PBEsol predicts that AsBrCd2 (P3m1) (+1% (0001) biaxial strain, out-of-plane dimension fixed) has a strain energy of 1.480 meV per atom and a mean in-plane stress σ_∥ (positive = tensile) of 0.978 GPa.

r²SCAN predicts that RhRu (R-3m) ((11-20) plane strained biaxially by -1.5%) (remark: doubtful) has a strain energy of 13.80 meV per atom.

GFN1-xTB (tight binding) predicts that AsGaInP (R3m) ((0001) plane strained biaxially by -0.5%) has a strain energy of 0.447 meV per atom and a mean in-plane stress σ_∥ (positive = tensile) of -0.578 GPa.

MACE-MPA-0 (machine-learned potential) predicts that GeSbScTe4 (Cmme) (+1.6% (001) biaxial strain, out-of-plane dimension fixed) has a strain energy of 4.486 meV per atom and a mean in-plane stress σ_∥ (positive = tensile) of 1.410 GPa.

PET-MAD-S 1.6 (machine-learned potential) gives CuAu-ordered InGaSb2 (P-4m2) (-3% biaxial strain in the (110) plane) a strain energy of 12.54 meV per atom and a mean in-plane stress σ_∥ (positive = tensile) of -2.150 GPa.

LAK gives Zn2SSe (P-4m2) (+1% biaxial strain in the (001) plane) a strain energy of 1.165 meV per atom and a mean in-plane stress σ_∥ (positive = tensile) of 0.872 GPa.

PET-OMat-S (machine-learned potential) gives CoFe4Ni3 (P4mm) ((100) plane strained biaxially by -1.2%) a strain energy of 3.600 meV per atom and a mean in-plane stress σ_∥ (positive = tensile) of -4.255 GPa.

PBE predicts that SnGe9Si6 (P3m1) (-2.4% biaxial strain in the (0001) plane) has a strain energy of 13.46 meV per atom and a mean in-plane stress σ_∥ (positive = tensile) of -4.129 GPa.